DFT results

According to B3LYP, Y2In2Sc4AlGa3N12 (#5) (remark: doubtful: it includes the strain energy of another functional's geometry) has a mixing energy relative to YInSc2Al2N6 and YInSc2Ga2N6 in the C2 structure of -5.188 meV/atom.